Calculated properties

With transition-state theory on HSE06-D3(BJ)//r2SCAN+rVV10, we obtain for the reaction Co(CO)3(NO) → Co(CO)2(NO)* + CO at a full inhibitor layer of (dimethylamino)trimethylsilane (bound by SiMe3(NMe2) + H* → SiC3H9* + C2H7N; 2.8 per nm²) on amorphous SiO$_{2}$ with 4.1 OH per 100 Å² of surface (1.45 nm² cell, gas at 10 Pa) (remark: not checked against measurements; its electronic state is in doubt; one patch of a glass that a learned potential made; the slab has a lower form; with estimated vibrations) a log10(net TOF / s⁻¹) at 150 °C, without competing reactions of -11.2, a log10(net TOF / s⁻¹) at 250 °C, without competing reactions of -8.9 and a log10(net TOF / s⁻¹) at 350 °C, without competing reactions of -7.4.
Calculations on tricarbonyl(trimethylenemethane)ruthenium adsorbed on chlorinated monoclinic HfO2(-111), with 2.3 terminal Cl and 6.9 bridging Cl per nm² (1.31 nm² cell) with ωB97M-V//r2SCAN+rVV10 (remark: not checked against measurements; includes the strain of a crowded layer) yield a molecular adsorption energy, E(surface + molecule) − E(surface) − E(molecule) of -0.58 eV.
Calculations on (diisopropylamino)silane adsorbed on a full inhibitor layer of butanethiol (bound by BuSH → C4H9S* + ½ H2; 6.1 per nm²), less one molecule per cell, on clean (110) facet of W (1.48 nm² cell, gas at 10 Pa) with transition-state theory on optB88-vdW//r2SCAN+rVV10 (remark: not checked against measurements; the reference layer relaxed to a lower form; with estimated vibrations) yield a log10 of the fractional coverage of physisorbed or chemisorbed intact molecules in equilibrium with the gas at 250 °C, not counting reactions of -7.8.
Calculations on the reaction LaCp3 → C15H14La* + H* (by C-H scission, on the surface's metal atoms; LaCp3 = tris(cyclopentadienyl)lanthanum) at a full inhibitor layer of aniline (bound by aniline → C6H6N* + ½ H2; 4.5 per nm²) on clean (100)-oriented TiN surface (1.78 nm² cell, gas at 10 Pa) with transition-state theory on r2SCAN+rVV10 (remark: not checked against measurements; other bonds change too; with estimated vibrations) yield a log10 of the backward rate constant (s⁻¹) at 250 °C of 12.9 and a lg of the reactive collision probability at the surface at 250 °C of -24.8.
Calculations on HfCl4 adsorbed on a full inhibitor layer of ethanol (bound by EtOH + OH* → C2H5O* + H2O; 3.4 per nm²), less one molecule per cell, on amorphous MoO$_{3}$ with 4.1 OH/nm² (model of the native oxide on Mo) (1.46 nm² cell) with transition-state theory on r2SCAN+rVV10 (remark: not checked against measurements; one patch of a glass that a learned potential made; with estimated vibrations) yield an Arrhenius parameter E$_{a}$ of molecular desorption at 250 °C of 1.64 eV, a log10 of the prefactor of molecular desorption in s⁻¹ at 250 °C of 17.8, a log10(k$_{des}$/s⁻¹) for molecular desorption at 150 °C of -1.8, a log10(k$_{des}$/s⁻¹) for molecular desorption at 250 °C of 2.0 and a log10(k$_{des}$/s⁻¹) for molecular desorption at 350 °C of 4.5.
Calculations on the reaction Ru(EtCp)2 → C14H17Ru* + H* (by C-H scission; Ru(EtCp)2 = bis(ethylcyclopentadienyl)ruthenium) at a full inhibitor layer of (dimethylamino)trimethylsilane (bound by SiMe3(NMe2) → SiC5H14N* + ½ H2; 2.0 per nm²) on bare Rh(111) (0.99 nm² cell) with r2SCAN+rVV10 (remark: not checked against measurements; crowded by its periodic images; r2SCAN+rVV10's magnetism here may be an artefact) yield a barrier height measured from the adsorbed state of 1.06 eV.
Calculations on the reaction Ru(EtCp)2 → C14H17Ru* + H* (by C-H scission; Ru(EtCp)2 = bis(ethylcyclopentadienyl)ruthenium) at a full inhibitor layer of trimethoxy(propyl)silane (bound by Si(nPr)(OMe)3 → SiC6H15O3* + ½ H2; 1.4 per nm²) on clean (0001) facet of Co (1.47 nm² cell, gas at 10 Pa) with transition-state theory on r2SCAN+rVV10 (remark: not checked against measurements; an unconfirmed saddle; the inhibitors move aside, over an unknown barrier; with estimated vibrations) yield an Arrhenius activation energy of the surface reaction starting from the adsorbed state at 250 °C of 0.86 eV, a common logarithm of the forward reaction rate coefficient (per second, from the adsorbed state) at 250 °C of 4.8, a log10 of the backward rate constant (s⁻¹) at 250 °C of 2.8 and a lg of the reactive collision probability at the surface at 250 °C of -5.6.
With optB88-vdW//r2SCAN+rVV10, we obtain for tricarbonyl(trimethylenemethane)ruthenium adsorbed on a full inhibitor layer of acetone (bound by acetone → C3H5O* + ½ H2; 4.4 per nm²) on bare Ru(0001) (1.57 nm² cell) (remark: not checked against measurements; it binds more strongly between the inhibitors) a molecular adsorption energy, E(surface + molecule) − E(surface) − E(molecule) of -0.85 eV.